ZnYPS in R3̄m, isolated sheet, 2 layers
functional: r²SCAN+D3(BJ)
hole effective mass (harmonic mean over directions): 0.233 m_0

yttrium scandium copper sulfide YSc₄CuS₈ in R3m
functional: HSE06 hybrid DFT
calculated maximum gap around the Fermi energy: 2.137 eV
calculated energy separation between the highest filled and lowest empty states: 2.137 eV